Simulation summary

Within hybrid DFT (HSE06), cubic Na3SbSe4 [I-43m] is found to have a calculated smallest valence-to-conduction band gap at the same k-point of 2.089 eV.
Within DFT-PBEsol, LaO6PbSb [P312] is found to have a lowest ω_opt(Γ) (< 0 if imaginary) of 88.23 1/cm, a mean electronic dielectric constant ε∞ of 4.515, an average lattice thermal conductivity at 300 K of 5.445 W/(m K), an in-plane (⊥ c) lattice thermal conductivity at 300 K of 5.840 W/(m K), a phonon thermal conductivity along the c-axis at 300 K of 4.655 W/(m K) and a direction-averaged lattice contribution to the thermal conductivity at 300 K with every element isotopically pure of 5.453 W/(m K).
Fe3Mn [P63/mmc] was studied in MVS, where its N(E) within ~0.2 eV of EF equals 0.798 states/eV per atom, its spin polarization near the Fermi level equals -64.96 % and its maximum local spin moment equals 3.764 μB.
AlN3Sc2 [Immm] (uniaxial strain ε = -1.5% along [001]) was studied in hybrid DFT (HSE06), where its d_max from N to its first coordination shell equals 2.230 angstrom and its average lateral strain equals 0.303 %.
Rh2CuGe [Fm-3m] was studied in TM, where its N(E) within ~0.2 eV of EF equals 0.391 states/eV per atom and its mean Fermi speed equals 5.170 10⁵ m/s.
OTa6 [C2/m] (external pressure of 15 GPa) was studied in DFT (r2SCAN), where its V/N equals 15.4 Å³ per atom.
Within DFT (r2SCAN), K2NaInI4 [P2/m] (+1.5% uniaxial strain along [010]) is found to have a strain energy of 0.367 meV/atom and a uniaxial tensile stress (negative in compression) of 0.187 GPa.
Ga3Mg2Ru [R-3m] was studied in DFT (r2SCAN), where its N(E) within ~0.2 eV of EF equals 0.366 states/eV per atom, its intraband plasma frequency ωp (isotropic average) equals 4.502 eV, its ab-plane unscreened plasma frequency equals 4.717 eV, its ħω_p,c equals 4.038 eV, its mean ρ0 × λ over crystal directions equals 15.43 10⁻¹⁶ Ω m² and its bulk resistivity × MFP, basal plane equals 14.07 10⁻¹⁶ Ω m².